Calculated properties

BEEF-vdW on rev-vdW-DF2 geometries predicts that an ordered monolayer of the thiol C11H24S (R-SH → RS* + H*, R = undecyl, H* on a surface anion) on bare α-Al2O3(0001) (remark: not checked against measurements; a small difference, which magnifies errors) has a reaction energy per added molecule (on going from 2.56 to 3.41 per nm², negative if favourable) of -2.3 eV and a reaction energy per added molecule (on going from 3.41 to 5.11 per nm², negative if favourable) of -1.7 eV. r2SCAN+rVV10 on rev-vdW-DF2 geometries predicts that an ordered monolayer of the amine C6H7N (R-NH2 → RNH2*, R = phenyl) on clean W(110) single-crystal surface (remark: not checked against measurements; a small difference, which magnifies errors) has a reaction energy per added molecule (on going from 3.54 to 4.04 per nm², negative if favourable) of -2.2 eV and a reaction energy per added molecule (on going from 4.04 to 4.72 per nm², negative if favourable) of 1.0 eV. optB88-vdW//r2SCAN+rVV10 gives an inhibitor layer of aniline (bound by aniline + OH* → C6H6N* + H2O) on a-WO<sub>3</sub> with 4.1 OH/nm² (W native oxide model) (A = 1.46 nm² per cell) (remark: r2SCAN+rVV10 missed its lab check on layers' densities and losses; one patch of a glass that a learned potential made; this layer may not form) a reaction energy per added molecule (from 0 to 0.7 per nm²) of -0.14 eV, a reaction energy per added molecule (from 0.7 to 1.4 per nm²) of -0.34 eV, a reaction energy per added molecule (from 1.4 to 2 per nm²) of -0.12 eV, a reaction energy per added molecule (from 2 to 2.7 per nm²) of 0.02 eV and a reaction energy per added molecule (from 2.7 to 3.4 per nm²) of 0.42 eV. r2SCAN+rVV10 on rev-vdW-DF2 geometries gives an ordered monolayer of the silanetriol C11H24O3Si (O-H* + R-Si(OH)3 → O-Si(OH)2R* + H2O, R = undec-10-enyl) on (0001)-oriented alpha-quartz SiO<sub>2</sub> substrate with 9.7 geminal surface hydroxyls per nm² (remark: not checked against measurements; the silanes aren't cross-linked; a small difference, which magnifies errors; at one density or more, includes a rearrangement of the surface) a reaction energy per added molecule (on going from 3.25 to 4.87 per nm², negative if favourable) of -1.7 eV. rev-vdW-DF2 predicts that an ordered monolayer of the phosphonic acid C8H19O3P (R-PO(OH)2 → RPO3H* + ½ H2, R = octyl) on clean Cu(111) single-crystal surface (remark: not checked against measurements; a small difference, which magnifies errors) has a reaction energy per added molecule (on going from 3.64 to 4.55 per nm², negative if favourable) of -2.1 eV and a reaction energy per added molecule (on going from 4.55 to 5.21 per nm², negative if favourable) of -1.4 eV. rev-vdW-DF2//r2SCAN+rVV10 gives an inhibitor layer of pyridine (bound by pyridine → C5H4N* + ½ H2) on bare TiN(100) surface (A = 1.78 nm² per cell) (remark: r2SCAN+rVV10 missed its lab check on layers' densities and losses; its electronic state is in doubt) a reaction energy per added molecule (from 3.4 to 3.9 per nm²) of -0.70 eV, a reaction energy per added molecule (from 3.9 to 4.5 per nm²) of -0.32 eV and a reaction energy per added molecule (from 4.5 to 5 per nm²) of -0.02 eV. optB88-vdW on rev-vdW-DF2 geometries predicts that an ordered monolayer of the phosphonic acid C12H27O3P (R-PO(OH)2 → RPO3H* + ½ H2, R = dodecyl) on clean Mo(110) single-crystal surface (remark: not checked against measurements; a small difference, which magnifies errors) has a reaction energy per added molecule (on going from 3.58 to 4.09 per nm², negative if favourable) of -4.3 eV and a reaction energy per added molecule (on going from 4.09 to 4.77 per nm², negative if favourable) of -5.3 eV. HSE06-D3(BJ)//r2SCAN+rVV10 predicts that an inhibitor layer of aniline (bound by aniline + OH* → C6H6N* + H2O) on model native oxide of Cu: Cu<sub>2</sub>O(100), bridging OH coverage 5.6 per nm² (A = 1.43 nm² per cell) (remark: r2SCAN+rVV10 missed its lab check on layers' densities and losses) has a reaction energy per added molecule (from 4.2 to 4.9 per nm²) of 0.15 eV.